Calculated properties

Q: What does r²SCAN+D3(BJ) give for ZrSeTe [C2/m, No. 12]?
A: The density of states within about 0.2 eV of the Fermi energy is 0.079 states/eV per atom and the structural energy difference relative to the P1 form is -5.50 meV atom⁻¹.

Q: What does rVV10 give for C<sub>15</sub>H<sub>7</sub>Cl<sub>2</sub>N<sub>4</sub>O<sub>2</sub> [P2<sub>1</sub>/c, No. 14] (remark: doubtful: the gap is so narrow that the bands may be inverted)?
A: The CBM effective mass is 0.91 m_0.

Task: estimate the DD-RSH-CAM result for La<sub>2</sub>MgO<sub>4</sub> [Cmce, No. 64] (same cell size and shape as MgIn<sub>2</sub>O<sub>4</sub>).
Answer: theoretical lowest direct band-gap energy E<sub>dir</sub> 5.466 eV

Q: What does DFT-PBEsol give for HgPbS<sub>2</sub> [P3m1, No. 156] (same cell size and shape as SnHgS<sub>2</sub>)?
A: The average Fermi velocity is 2.827 10⁵ m/s.

Task: estimate the rVV10 result for ferrocene (C<sub>10</sub>H<sub>10</sub>Fe) [P2<sub>1</sub>/c, No. 14] (pressurized to 2 GPa) (remark: doubtful).
Answer: orientationally averaged effective hole mass (harmonic average) 8.676 m_0

Task: estimate the DFT-r2SCAN result for Al<sub>6</sub>Fe<sub>6</sub>Cu<sub>3</sub>Mn [C2, No. 5] (+1% (010) biaxial strain) (remark: doubtful: the cells may be in different spin or electronic states, so their differences needn't come from the stated change).
Answer: net magnetic moment μ 0.91 Bohr magnetons per atom

Q: What does DFT-PBEsol give for KInSe2 [R-3m]?
A: The C13 is 22.54 GPa, the C33 is 64.26 GPa, the C44 is 21.07 GPa, the ν<sub>VRH</sub> is 0.275, the longitudinal wave velocity of the polycrystalline aggregate is 3.736 km s⁻¹ and the shear sound speed (polycrystalline) is 2.081 km s⁻¹.

Q: What does DFT-r2SCAN give for Sn<sub>3</sub>Ni<sub>4</sub>Sb [Pmm2, No. 25]?
A: The volume per atom is 17.0 Å3/atom.

Task: estimate the WC result for Ru2PtNiN [P4/mmm] (at 10 GPa).
Answer: density of states within about 0.2 eV of the Fermi energy 1.221 states/eV per atom

Task: estimate the DFT-HSE06 result for Cd<sub>4</sub>PbS<sub>5</sub> [Imm2, No. 44].
Answer: theoretical E<sub>gap</sub> 2.35 eV

Q: What does PET-OMat-S+D3(BJ) (machine-learned potential) give for C<sub>3</sub>S<sub>8</sub> [P-1, No. 2] (remark: without LO-TO splitting)?
A: The highest Γ-point phonon frequency is 1386 cm⁻¹.

Task: estimate the GFN1-xTB (tight binding) result for W<sub>3</sub>TaSe<sub>8</sub> [P-6m2, No. 187] (-0.8% (0001) biaxial strain).
Answer: density of states within about 0.4 eV of the Fermi energy 0.348 states/eV per atom, strain energy 1.572 meV atom⁻¹ and average in-plane normal stress (+ tensile, − compressive) -1.514 GPa

Q: What does MS-B86bl give for Ga<sub>7</sub>Ti [Fm-3m, No. 225] (-0.5% (001) biaxial strain)?
A: The density of states within about 0.2 eV of the Fermi energy is 0.510 states/eV per atom.

Q: What does optB88-vdW give for Au2CuPbTe4 [I-42m, #121]?
A: The density of states within about 0.2 eV of the Fermi energy is 0.556 states/eV per atom.

Task: estimate the DFT-PBEsol result for Ga<sub>2</sub>Cu<sub>3</sub>Ag<sub>3</sub> [Pmmm, No. 47].
Answer: ΔH<sub>f</sub> 0.00 eV per atom

Q: What does rev-vdW-DF2 give for ZnTeSe2 [C2/m] (on the lattice of HgTeSe2)?
A: The B<sub>0</sub> is 12 GPa.